HISS predicts that Hf-site Sb (SbHf) in HfZrO4 [Pc, no. 7] (spin magnetic moments of 0 and 1 μB in charge states -3 and -4, respectively, metastable in charge state -4) (remark: one charge is never the lowest (negative U); the same atoms are lower as another defect; the host itself traps this carrier about as well; this method missed its lab check) has a transition level above valence band (-3/-4) of 6.26 eV and a transition level below conduction band (-3/-4) of 0.23 eV. DD-RSH-CAM predicts that Au on Mo's site in 3R-MoS2 [R3m] (remark: spin-orbit coupling matters here, and is left out; less sure for a partly filled d or f shell; a charge may not be stable) has a transition level above valence band (-1/-2) of 1.11 eV and a transition level below conduction band (-1/-2) of 0.21 eV. DD-r²SCAN gives the Ca-Mn pair (CaGa–MnGa) in α-GaN (net spin moment: 2 μB for charge +1, 3 μB for charge 0) a transition level above valence band (+1/0) of 1.00 eV and a transition level below conduction band (+1/0) of 2.69 eV. r2SCAN gives the In-Se pair (InSi–SeSi) in diamond cubic Si (net spin moment: 0 μB for charge +1, 1 μB for charge 0) (remark: this method missed its lab check) a transition level above valence band (+1/0) of 0.61 eV and a transition level below conduction band (+1/0) of 0.16 eV. HSE06 gives Ag on Ga's site in zinc-blende GaAs [F-43m] (net spin 2 μB at charge 0 and 1 μB at charge -1) a transition level above valence band (0/-1) of 0.31 eV and a transition level below conduction band (0/-1) of 1.04 eV. When GaAs (F-43m) is measured, the defect level above the valence band is 0.238 eV (single crystal, for Ag, acceptor) and the defect level above the valence band is 240 meV (for Ag, acceptor). r2SCAN gives the N-H pair (N_{O}–H_{i}) in α-quartz SiO2 (net spin moment: 1 μB for charge +1, 0 μB for charge 0) (remark: this method missed its lab check) a transition level above valence band (+1/0) of 0.47 eV and a transition level below conduction band (+1/0) of 6.14 eV. r2SCAN gives Os on Al's site in wurtzite AlN [P63mc] (net spin 2 μB at charge -1 and 3 μB at charge -2) (remark: this method missed its lab check) a transition level above valence band (-1/-2) of 3.89 eV and a transition level below conduction band (-1/-2) of 1.02 eV. DD-RSH-CAM predicts that Au on Cd's site in zinc-blende CdS [F-43m] (remark: spin-orbit coupling matters here, and is left out; less sure for a partly filled d or f shell; this method missed its lab check) has a transition level above valence band (+2/0) of 0.66 eV, a transition level below conduction band (+2/0) of 2.02 eV, a transition level above valence band (0/-1) of 1.22 eV and a transition level below conduction band (0/-1) of 1.46 eV. G₀W₀@r²SCAN + r²SCAN relaxation energies predicts that Pd at an interstitial site (Pd_{i}) in Aurivillius-phase SrBi2Ta2O9 [Cmc21, no. 36] (remark: a lower state may be missing; less sure for a partly filled d or f shell; a charge may not be stable; the host's gap is unsure; not converged with the cell's size; not checked against measurements) has a transition level above valence band (+4/+3) of 1.11 eV, a transition level above valence band (+3/+2) of 1.14 eV, a transition level above valence band (+2/+1) of 2.48 eV and a transition level above valence band (+1/0) of 2.71 eV. HSE06 predicts that interstitial Ti in HfSiO4 [I41/amd] (remark: a lower state may be missing; less sure for a partly filled d or f shell; the host's gap may be too narrow; this method missed its lab check) has a transition level above valence band (+1/-1) of 5.49 eV, a transition level below conduction band (+1/-1) of 1.75 eV, a transition level above valence band (-1/-2) of 5.84 eV and a transition level below conduction band (-1/-2) of 1.41 eV. DD-RSH-CAM gives Pb-site K (KPb) in macedonite (PbTiO3) (remark: a charge may not be stable; this method missed its lab check) a transition level above valence band (+1/-1) of 0.05 eV and a transition level below conduction band (+1/-1) of 3.81 eV. DD-r²SCAN predicts that Ga on Mg's site next to Sc on Mg's site in MgO [Fm-3m] (in its lowest form at each charge) (remark: the pair may not be bound; not checked against measurements) has a transition level above valence band (+2/0) of 6.58 eV, a pressure coefficient of the transition level's height above the valence band (+2/0) of 29 meV/GPa and a pressure coefficient of the transition level's depth below the conduction band (+2/0) of 36 meV/GPa.